Nb2FeCo2 (#71)
functional: SevenNet-l3i5 (machine-learned potential)
lowest Γ-point phonon frequency excluding acoustic modes (imaginary reported as negative): 79.66 cm^-1